HSE06 gives Nb2AlN3 (P63/mmc, no. 194) a computed E_gap of 0.00 eV.

r2SCAN predicts that Al4V (Cm, no. 8) has a magnetic moment of 0.00 Bohr magnetons per atom.